HSE06 gives Rh_Hf in monoclinic HfO₂ (P2₁/c, monoclinic) (charge +2, spin 3/2, about C1 symmetry, nucleus: Hf with 7 O at 2.02 to 2.27 Å, 3.88 Å from the atom with the most spin) (remark: hardly checked against measurements for such a metal; a lower, rearranged state exists; the isotropic part lacks core polarization) a ¹⁷⁷Hf Fermi contact hyperfine interaction of -5.73 MHz and a ¹⁷⁷Hf anisotropic hyperfine parameter b (A∥ = a + 2b) of -0.19 MHz.